Formula	Case	Method	Entropy relative to the separated reactants at 298 K and 1 bar [J/(mol K)]
gas-phase RuHF$_4$···AlH$_3$ adduct formed prior to ligand exchange to RuH$_2$F$_3$ and AlH$_2$F	S = 3/2	ωB97X-D3(BJ) (ωB97X-V for some structures)	-128.8